First-principles data

1. rock salt NaF: HSE06 hybrid DFT calculated band gap 8.6 eV [expt.: band gap = 12.0 eV (298 K, approximate value)]
2. cristobalite-type BPO4 (I-4, No. 82): HSE06 hybrid DFT calculated band gap 9.5 eV